compound & symmetry & functional & result \\
\hline
Cs2Sc2Sb2O7 & P-3m1 & r2SCAN & dNN(Sc–O) 1.90 Å; dNN(Sb–O) 1.95 Å; dNN(Cs–O) 3.27 Å \\
GaF3 & Pm-3m & r2SCAN & dNN(Ga–F) 1.88 Å \\
SrNi₅Si₂ & #71 & r2SCAN & dNN(Ni–Si) 2.22 Å; dNN(Sr–Si) 3.07 Å \\
Mg₈B₅N₁₀I & #74 & r2SCAN & dNN(B–N) 1.33 Å; dNN(Mg–N) 2.04 Å; dNN(Mg–I) 2.88 Å \\